Simulation summary

Compound, Symmetry, Case, Method, Remark, Result
"wz-AlN with B on 8.33% of all cation sites, ordered into alternate cation layers along c", -, "Al44B4N48 supercell, zero stress", LDA, the same calculation in r2SCAN+rVV10 missed its lab check, electromechanical coupling kt² 7.3 %
AlZr3, Pm-3m, Al_Zr, r²SCAN + defect scattering theory, not checked against measurements, residual resistivity in the dilute limit 32.2 μΩ cm per at.%
the gas-phase dissociative electron attachment e⁻ + C2F5CH=CH2 → CF3CFCHCH2⁻ + F, -, "parent molecule: 3,3,4,4,4-pentafluoro-1-butene", B2GP-PLYP-D3(BJ)//ωB97X-D3(BJ), not checked against measurements, thermochemical threshold energy at 0 K 2.85 eV
amorphous Al2SiO5 with one added Li atom, -, "charge state +1, averaged over cells", RPA on r²SCAN's orbitals, not checked against measurements; a learned potential made the glass; from 1 of 2 cells, change from r2SCAN in the barrier to migrate 10 Å from its lowest site -0.03 eV
gas-phase abstraction Ru(dmpd)2 + CH3 → Ru(CH3C(CH2)CHC(CH2)CH2)(dmpd) + CH4, -, "dmpd: 2,4-dimethylpentadienyl", transition-state theory with Eckart tunneling on r²SCAN-D4//ωB97X-D3(BJ), not checked against measurements, "log10 of the rate constant in cm³ molecule⁻¹ s⁻¹ (100 °C, high-pressure limit) -15.6; log10 of the rate constant in cm³ molecule⁻¹ s⁻¹ (200 °C, high-pressure limit) -15.2; log10 of the rate constant in cm³ molecule⁻¹ s⁻¹ (300 °C, high-pressure limit) -14.8; log10 of the rate constant in cm³ molecule⁻¹ s⁻¹ (400 °C, high-pressure limit) -14.5"
bare Mo(110) slab, -, "reaction C4H10N* → C4H9N + H* at a full inhibitor layer of butylamine (bound by BuNH2 → C4H10N* + ½ H2; 5.9 per nm²), 1.54 nm² periodic slab model", transition-state theory on optB88-vdW//r²SCAN+rVV10, r2SCAN+rVV10 missed its lab check on layers' densities and losses; a lower path may exist; the loss may only thin the layer, "log10 of the net rate per site in s⁻¹, ignoring competing reactions (150 °C) -4.4; log10 of the net rate per site in s⁻¹, ignoring competing reactions (250 °C) 0.1; log10 of the net rate per site in s⁻¹, ignoring competing reactions (350 °C) 3.2; log10 of the net rate per site in s⁻¹, ignoring competing reactions (450 °C) 5.4"
wurtzite ZnO, P63mc, Nb on Zn's site, r²SCAN with HSE06 band edges + a polaron self-interaction correction, less sure for a partly filled d or f shell; an unsure finite-size correction; the host's gap may be too narrow, transition level above valence band (+3/+2) 1.89 eV; transition level below conduction band (+3/+2) 0.65 eV
rutile MgF2, P42/mnm, interstitial Si, r²SCAN with HSE06 band edges, a lower state may be missing; an unsure finite-size correction; the host's gap may be too narrow; the guest may have taken a host atom's site, transition level above valence band (+4/+2) 4.37 eV; transition level below conduction band (+4/+2) 5.09 eV; transition level above valence band (+2/+1) 6.42 eV; transition level below conduction band (+2/+1) 3.05 eV
gaseous As(O)H2⁺, -, "singlet, cation of: dihydridooxoarsenic", ωB97X-D3(BJ), -, zero-point energy 0.493 eV
slab of Si(110) whose top-layer atoms are each capped with one H, -, "etch step (*Si)SiF3 + HF(g) → *SiH + SiF4(g) (HF breaking the last Si-Si back bond; once the site has reacted with 2 HF), lateral cell size: 1.25 nm²", RPBE//r²SCAN+rVV10, not checked against measurements, adsorption energy before reaction (negative if bound) -0.03 eV
[In(C4H5O4)(OH)(H2O)4]⁺(aq), -, "octahedral, singlet, ligand bound by 1 carboxyl O, protonated at carboxyl O; ligand, in any protonation state: succinate", B3LYP-D4/C-PCM with no outer waters, -, O-H bond length of the most positive H 0.973 Å; zero-point energy 540.8 kJ/mol; coordination number of In 6
fcc Cu(111)–fcc Cu(111) contact with a bcc W(110) interlayer 2 monolayers thick, -, "bottom-up layer order, 9:7:9 surface meshes in the common cell, largest strain 1.7%, in-plane misorientation of close-packed rows 7° between layers 1 and 2 and 7° between layers 2 and 3, crystal axes of the two leads aligned", r2SCAN, this method missed its lab check; an idealized interface, work of adhesion (between the W and the upper Cu) 3.74 J/m²
"SiMe3(NMe2) adsorbed on Ge(100)-(2×1), with one OH and one H on each dimer, and every OH on the same side of the row", -, molecularly adsorbed at 0.78 per nm², r²SCAN+rVV10, not checked against measurements, adsorption energy (negative if bound) -0.84 eV
zinc blende GaN with Zn on 4.17% of the cation sites and O on 4.17% of the anion sites, -, "stress-free, one quasi-random Ga46Zn2N46O2 cell", LDA, the same calculation in HSE06 missed its lab check, computed band gap (counting any defect levels) 1.8 eV
the reaction hfac* + H2O* → Hhfac* + OH* on Rh(211), -, "Hhfac: hexafluoroacetylacetone (enol), hfac: hexafluoroacetylacetonate", RPBE//rev-vdW-DF2, not checked against measurements, reaction energy (each species adsorbed separately) -0.62 eV
unmodified copper (111), -, "ordered monolayer of the thiol C11H24OS (R-SH → RS* + ½ H2, R = 11-hydroxyundecyl), molecular coverage 5.21 nm⁻², 2 per periodic cell", optB88-vdW on rev-vdW-DF2 geometries, not checked against measurements; without the metal adatoms that real thiolates bind, "reaction energy per molecule (from the uncoated surface and the gas, negative if favourable) -2.48 eV"